Simulation summary

1. an O vacancy in a stack of amorphous Al2O3 between W(110) electrodes with 6.2 more O per nm², 9.5 Å from the electrode's outer plane at interface 2, in the amorphous Al2O3, at a site bonded to 3 Al, 8.8×10¹³ per cm²: LAK (remark: one site in one model; unstable Bader basins) number of electrons the electrode gains from the defect, from Bader analysis 0.00
2. MFM capacitor of tetragonal (P4mm) PbTiO3 (001) with its Rh-terminated RhAl(001) top and bottom electrodes shorted, 16 cation planes thick, ending in TiO2 below and PbO above, CsCl-type RhAl strained to fit the film, abrupt single-domain model: r2SCAN+rVV10 (remark: not checked against measurements; the electrode is strained by up to 7.8%; carriers spilled into the film in r2SCAN+rVV10, so barriers and fields reflect a pinned band edge, not the interface) ferroelectric modulation of the two-interface mean electron barrier (P↑ minus P↓) 0.61 eV, bias VTE on the top electrode for degenerate ±P states (linear approximation) 0.47 V
3. the gas-phase ligand exchange MoH2Cp2 + AlCl3 → MoH2CpCl + AlCpCl2: r2SCAN-D4//ωB97X-D3(BJ) (remark: not checked against measurements) ΔrH(298 K) 167.2 kJ mol⁻¹
4. supported Ag_4 cluster on bare β-phase Si3N4(0001), most favorable adsorption geometry found, cluster unreacted with the surface: r2SCAN+rVV10 (remark: this method missed its lab check; the surface is metastable, as it has a lower form) cluster binding energy per atom vs. separated adatoms on the surface (positive = bound) 0.17 eV, detachment energy of one atom to an isolated adatom 0.27 eV, ΔE per atom relative to bulk metal 0.49 eV, cohesive energy per atom of the adsorbed cluster, including its bonding to the surface, vs. free atoms (positive = bound) 2.68 eV, fragmentation energy, N → 2 + 2 atoms, both fragments adsorbed 0.38 eV
5. solid Sn(iPr-amd)2, molecular lattice, primitive orthorhombic, sp. gr. Pbca, Z = 8: r2SCAN+rVV10//rev-vdW-DF2 (remark: the same calculation in rev-vdW-DF2 missed its lab check on differences between like compounds) electronic sublimation energy (no vibrational corrections) 132.4 kJ mol⁻¹, sublimation enthalpy ΔH_sub at 298 K 128.3 kJ mol⁻¹
6. rocksalt zirconium nitride (Fm-3m, no. 225), vacancy-mediated carbon diffusion on the nitrogen sublattice, path: the lowest for long-range travel: DFT (r2SCAN) (remark: a rival form or path lies close; not checked against measurements) lowest eigenvalue of the saddle-point elastic dipole tensor relative to the orientation-averaged ground state (positive for lattice expansion) -10.7 eV, intermediate principal component of the activation elastic dipole, saddle point minus orientation-averaged ground state (positive if it expands the crystal) 7.8 eV, max. principal value of the migration dipole tensor, transition state minus orientational average of the ground state (> 0 for expansion) 26.2 eV
7. InGaZnO4 (P2/m), N on O's site, with its cations ordered, on the O site with 3 In + 1 Zn neighbours at a mean 2.12 Å, net spin 0 μB at charge +5 and 1 μB at charge +4: HISS (remark: it has rearranged away from the named sites; an unsure charge correction; such values missed their lab check) E(q = +5, Req of q = +4) − E(q = +5, Req of q = +5) 1.63 eV, Huang–Rhys factor in charge state +5, starting from the geometry of charge state +4 50, effective phonon frequency ħΩ for charge state +5 in the +5/+4 configuration coordinate diagram 29 meV, E(q = +4, Req of q = +5) − E(q = +4, Req of q = +4) 1.75 eV, Huang–Rhys factor in charge state +4, starting from the geometry of charge state +5 52, effective phonon frequency ħΩ for charge state +4 in the +5/+4 configuration coordinate diagram 31 meV
8. Si3N4 on Si(001), Si atom (bonded to 1 H at 1.61 Å and 3 Si at 2.33 to 2.36 Å; bonded to the added H; 7.7 Å into the Si from the interface) at interstitial H (charge +1; 8.3 Å into the Si from the interface) in a stack: HSE06 ΔSCF (remark: atoms' shifts narrowly missed their lab check; one small model of the interface; the frozen core made Si's shifts 12% too large in test molecules) Si 2p core-level shift relative to the same atom in the defect-free structure 1.06 eV
9. gas-phase reaction Si(NMe2)3(OiPr) → SiH(NMe2)3 + Me2CO: CCSD(T)//PBE0-D3(BJ) (remark: not checked against measurements) Δ‡H at 298 K (one step) 292.2 kJ mol⁻¹
10. the gas-phase reaction AgCl(N2) → AgCl + N2: a collision-limit estimate on r2SCAN-D4//PBE0-D3(BJ) (remark: not checked against measurements) upper bound on log10(k∞/s⁻¹) at 200 °C 9.3, upper bound on log10(k∞/s⁻¹) at 300 °C 10.6, upper bound on log10(k∞/s⁻¹) at 400 °C 11.5
11. sapphire (aluminum oxide), In_Al, 1E20 defects/cm3 of charge -2, In relaxes away from the ideal site, no phonon scattering by carriers, direction-averaged: PBEsol (partly with r2SCAN force constants) + T-matrix and Boltzmann transport (remark: the same calculation in r2SCAN missed its lab check on dopants that give free carriers; the defect's scattering is probably a little low; may not be converged in the phonon mesh) phonon thermal conductivity degradation (T = 300 K) 35 %, 300 K thermal resistivity rise due to defects 15 m K/kW
12. Sc-doped rutile TiO2 with 2 Sc replacing Ti and 1 O vacancy per 8 formula units, pseudomorphic (101) film on MoO2, lowest-energy arrangement identified, space group P1, parent rutile axes, single-domain constant-strain response at 0 K: r2SCAN+rVV10 with PBEsol's Born charges and ε∞ (remark: this method missed its lab check; undoped rutile TiO2 comes out much too soft) lowest eigenvalue of ε(0) 17.3, principal static dielectric constant ε2 (ε1 ≤ ε2 ≤ ε3) 38.4, largest principal static dielectric constant 74.6